Computed values

With r²SCAN+D3(BJ), we obtain for the (110) facet of K₂SCl₆ in C2/m, No. 12 (t_film = 11.1 Å) (remark: doubtful: it includes the strain energy of another functional's geometry) a surface energy of 0.17 J/m2.